Calculated properties

Within DFT (PBEsol), ordered GaAs<sub>0.75</sub>Sb<sub>0.25</sub> (space group P-4m2) is found to have a ΔH<sub>f</sub> of -0.24 eV per atom.
gallium orthotantalate (GaTaO<sub>4</sub>) (space group Cmmm) was studied in SG4, where its static ε<sub>r</sub> equals 39.6.
calcium metatantalate (CaTa<sub>2</sub>O<sub>6</sub>) (space group C2/m) was studied in GW (G0W0@r2SCAN), where its theoretical lowest direct band-gap energy E<sub>dir</sub> equals 6.373 eV.
Within r2SCAN meta-GGA, rocksalt hafnium(IV) carbide ((111) plane strained biaxially by +1%) is found to have a density of electronic states g(E) within roughly 0.2 eV on either side of the Fermi level of 0.122 states/eV per atom, an energy relative to the unstrained structure of 4.287 meV per atom and a ⟨σ<sub>∥</sub>⟩ (tension positive) of 5.442 GPa.
Within TM, B1 lead sulphide (under uniaxial strain of +1.5% in the [110] direction) is found to have a theoretical lowest direct band-gap energy E<sub>dir</sub> of 0.378 eV. As measured, unstrained PbS (rocksalt, Fm-3m) has a smallest direct gap of 0.41 eV (300 K, direct).
BiCa (space group P6<sub>3</sub>/mmc) was studied in vdW-DF3-opt2, where its volume per atom equals 34.0 Å3/atom.
Within r2SCAN meta-GGA, AgCu<sub>2</sub>Ga (space group P-6m2) is found to have a volume per atom of 14.0 Å3/atom.
B<sub>2</sub>Co<sub>2</sub>La (space group I4/mmm) (at a pressure of 6 GPa) was studied in r2SCAN+SOC, where its density of electronic states g(E) within roughly 0.2 eV on either side of the Fermi level equals 0.398 states/eV per atom.